Q: What does MACE-MPA-0 (machine-learned potential) give for ZrRh2Li in P4/mmm, #123 (+3.6% shear, axes [110] and [001]) (remark: without LO-TO splitting)?
A: The top zone-centre optical mode is 417 1/cm.